{"formula": "Bi2SSe2", "case": "nanosheet", "xc": "r2SCAN+rVV10", "CBM depth below vacuum [eV]": 4.97}
{"formula": "Au4Pt", "sg": "#166", "xc": "DFT-PBEsol", "atomic volume [Å³/atom]": 16.5}
{"formula": "cubic perovskite O3SrTi", "xc": "DFT (LDA)", "remark": "doubtful", "orientationally averaged effective hole mass (harmonic average) [m₀]": 1.070}
{"formula": "GeNiPtSi", "sg": "#6", "xc": "DFT-PBEsol", "heat of formation [eV per atom]": -0.55}
{"formula": "LaO3Y", "sg": "#164", "case": "2/2 superlattice", "xc": "DFT (r2SCAN)", "atomic volume [Å³/atom]": 14.9}
{"formula": "ordered GaTe0.5Se0.5", "case": "nanosheet, bilayer, 0° twist, Te atop Ga", "xc": "hybrid DFT (HSE06)", "remark": "doubtful", "CBM depth below vacuum [eV]": 4.24}
{"formula": "Se2W", "case": "nanosheet, parallel-stacked bilayer, Se on top of Se", "xc": "DFT (r2SCAN)", "ionization energy [eV]": 5.27}
{"formula": "TaNbCS", "sg": "Imm2", "xc": "AM05", "heat of formation [eV per atom]": -0.75}
{"formula": "GeSSe", "case": "nanosheet, bilayer, one layer rotated by 180°, S directly above S", "xc": "PBE+D3(BJ)", "bilayer binding energy [J m⁻²]": 0.346}
{"formula": "CoCuGeMn2Sn", "sg": "#156", "case": "2/2 superlattice", "xc": "DFT-PBE", "DOS within ~0.4 eV of E_F [states/eV per atom]": 0.674, "spin polarisation near the Fermi level [%]": -24.78, "maximum local spin moment [μB]": 3.336}
{"formula": "Al3As4Ga3P2", "sg": "#115", "case": "1/1 superlattice", "xc": "DFT-PBE", "atomic volume [Å³/atom]": 22.7}
{"formula": "zinc-blende GaSb", "xc": "r2SCAN+rVV10", "theoretical VBM–CBM gap [eV]": 0.48, "measured": "band gap = 0.67 eV (direct)"}